Computed values

With r²SCAN+rVV10 shifted to the HSE06 gap, we obtain for lithium thallium promethium sulfide (LiTlPm2S4) (No. 63) a long-wavelength refractive index of 2.46, a high-frequency dielectric constant ε_∞ of 6.03, a refractive index at 589 nm of 2.63, an optical birefringence (λ → ∞) of 0.052, a birefringence Δn at 589 nm of 0.065 and an E_onset (direct absorption, α = 1/μm) of 2.48 eV. With r²SCAN shifted to the HSE06 gap, we obtain for lutetium osmium oxide (Lu5Os2O12) (No. 12) a long-wavelength refractive index of 2.35, a high-frequency dielectric constant ε_∞ of 5.51, a refractive index at 589 nm of 2.24, an optical birefringence (λ → ∞) of 0.447, a birefringence Δn at 589 nm of 0.226 and an E_onset (direct absorption, α = 1/μm) of 1.49 eV. Calculations on Cl2 F4 Rb2 Te1 (No. 139) with r²SCAN+rVV10 shifted to the HSE06 gap yield a long-wavelength refractive index of 1.67, a high-frequency dielectric constant ε_∞ of 2.79, a refractive index at 589 nm of 1.73, an optical birefringence (λ → ∞) of 0.310, a birefringence Δn at 589 nm of 0.404 and a ν_d of 14. With r²SCAN+rVV10 shifted to the HSE06 gap, we obtain for CsCd5Cl11 (C2/m) a long-wavelength refractive index of 1.79, a high-frequency dielectric constant ε_∞ of 3.21, a refractive index at 589 nm of 1.82, an optical birefringence (λ → ∞) of 0.055, a birefringence Δn at 589 nm of 0.060 and a ν_d of 35.